Calculated properties

| Compound | Symmetry | System | Functional | Remark | Result |
|---|---|---|---|---|---|
| Ga2Se5 | C2/m | interstitial Br atom (Br_i) | the study of a defect (r²SCAN+rVV10, against HSE06's band edges) | - | ΔHf of the defect at EF = E_VBM + Eg/2 in its most favorable growth limit 2.43 eV; energy to form the interstitial from its elemental reservoir at a mid-gap Fermi level 1.35 eV |
| HfAu2(110) surface | I4/mmm | - | DFT-r2SCAN | on (110), O next to Hf, H to Au and Hf | r2SCAN activation energy for dissociation of adsorbed H2O 0.45 eV; E_ads(dissociated H2O, adjacent fragments, r2SCAN) -1.92 eV; r2SCAN transition-state energy for H2O dissociation -0.773 eV |
| strontium bismuth niobate (SrBi2Nb2O9) | Cmc21 | - | DD-r²SCANH with spin-orbit coupling | - | smallest vertical gap relative to the band gap Eg, both from DD-r2SCANH 0.00 eV |
| Ca2Ag2Hg | C2/m | face: (0 0 1) | r²SCAN+rVV10 | - | (001) surface energy (lowest-energy termination) 0.77 J/m²; work function Φ of the (001) surface (lowest-energy termination) 2.93 eV |
| PdCd8Zn7Si16P32 | I-4 | - | DFT-HSE06 | - | calculated energy band gap 0.92 eV |
| In15MoSe16S8 | Cm | - | DFT-HSE06 | - | calculated energy band gap 1.48 eV |
| NASICON-type sodium zirconium phosphate(01-12) surface | - | - | DFT-r2SCAN | may be polar | γ_surf 1.06 J/m² |
| WGe2 | I4/mmm | (001) surface | DFT-r2SCAN | - | γ_surf 1.67 J/m² |
| CeTi2O6 | C2/c | - | DFT-r2SCAN | - | shear modulus G 60 GPa; E 158 GPa |
| Bi3O2S3 | I4/mmm | - | r²SCAN+rVV10 | - | theoretical density 7.62 g/cc; energy above the convex hull of competing phases 30 meV per atom; atomisation energy per atom 3.63 eV per atom |
| θ-tantalum nitride | - | S at infinite dilution | DFT-r2SCAN | - | solution energy of S on the N site 0.62 eV; heat of solution of sulfur on the nitrogen sublattice at the solubility limit 2.37 eV; change in supercell volume on replacing one nitrogen atom with sulfur 9.1 Å³ |
| MgHgZn2S4(102) surface | I-42m | - | DFT-r2SCAN | - | adsorption energy of intact H2 (r²SCAN) -0.15 eV |